We ran rev-vdW-DF2 on CH2 on S's site in free-standing monolayer 2H-WS2 and found that its favoured charge state q for E$_{F}$ in the middle of the gap is 0.00 e. We ran rev-vdW-DF2 on Re on Zr's site in free-standing monolayer 1T-ZrSe2 and found that its favoured charge state q for E$_{F}$ in the middle of the gap is 0.00 e. When tin atom replacing selenium in a free-standing 2H-WSe$_{2}$ monolayer is calculated with HSE06, the favoured charge state q for E$_{F}$ in the middle of the gap is 0.00 e, the most positive thermodynamically stable charge is 1 e and the minimum stable charge state is -1 e. We ran r2SCAN+rVV10 on copper adatom on a free-standing trigonal-prismatic (2H) MoSe$_{2}$ monolayer and found that its favoured charge state q for E$_{F}$ in the middle of the gap is 1 e. We ran dielectric-dependent range-separated hybrid r2SCAN on Pd_N defect in a freestanding h-BN monolayer and found that its favoured charge state q for E$_{F}$ in the middle of the gap is 0.00 e, its most positive thermodynamically stable charge is 1 e and its minimum stable charge state is -1 e. We ran r2SCAN+rVV10 on Br replacing one P atom in isolated phosphorene and found that its favoured charge state q for E$_{F}$ in the middle of the gap is 0.00 e. We ran dielectric-dependent range-separated hybrid r2SCAN on an adatom of Fe on free-standing monolayer 2H-MoS2 (remark: a charge is only barely stable) and found that its favoured charge state q for E$_{F}$ in the middle of the gap is 1 e, its most positive thermodynamically stable charge is 1 e and its minimum stable charge state is -1 e. We ran HSE06 on titanium atom replacing zirconium in a free-standing 1T-ZrS$_{2}$ monolayer (remark: a charge is only barely stable) and found that its favoured charge state q for E$_{F}$ in the middle of the gap is 0.00 e, its most positive thermodynamically stable charge is 2 e and its minimum stable charge state is -1 e. When hydrogen atom replacing tellurium in a free-standing 2H-MoTe$_{2}$ monolayer is calculated with HSE06, the favoured charge state q for E$_{F}$ in the middle of the gap is 0.00 e, the most positive thermodynamically stable charge is 1 e and the minimum stable charge state is -1 e. We ran HSE06 on monolayer penta-PdS$_{2}$ (free-standing) containing C_S and found that its favoured charge state q for E$_{F}$ in the middle of the gap is 0.00 e and its sole thermodynamically stable charge is 0.00 e. When sulfur atom replacing selenium in a free-standing 1T-PtSe$_{2}$ monolayer is calculated with dielectric-dependent range-separated hybrid r2SCAN, the favoured charge state q for E$_{F}$ in the middle of the gap is 0.00 e and the sole thermodynamically stable charge is 0.00 e. We ran r2SCAN+rVV10 on O adatom on a freestanding GaS monolayer and found that its favoured charge state q for E$_{F}$ in the middle of the gap is 0.00 e.